r2SCAN run on tetragonal CdSnZn2Te4 (#82), uniaxial strain ε = -1.5% along [001] finished: lowest optical-branch frequency at the BZ center (negative for an imaginary mode) = 29.74 cm⁻¹